r2SCAN+rVV10 gives a-B0.333C0.667:H (10 at.% H, density 1.807 g/cm³) (remark: a learned potential made the glass) a P of -1.1 GPa.